Crystal, Symmetry, Case, Theory, Computed band gap [eV], experimental value
Pb₂SnTiO₆, Pmm2, "(001) biaxial strain, ε = -0.8%", LDA, 1.79, -
Ba₂SrTi₃O₉, Cm, "+1% biaxial strain in (001), no Poisson relaxation", rSCAN, 2.64, -
BaCaTi2O6, R3m, -, PBE, 2.34, -
WMoGe₂Si₂, Amm2, "+1% biaxial strain in (001), no Poisson relaxation", PBE, 0.00, -
GaTe, -, sheet, HSE03, 1.92, -
CuPt-ordered In2PAs, R3m, +1% biaxial strain in the (0001) plane, r2SCAN, 0.51, -
zinc tin phosphide, P4̄m2, -, HSE06, 1.16, "ZnSnP2 (chalcopyrite, I-42d): band gap = 1.45 eV (300 K, direct, undoped)"
lithium metasilicate, Cmc2₁, "(001) biaxial strain, ε = -1.2%", PBEsol, 5.24, -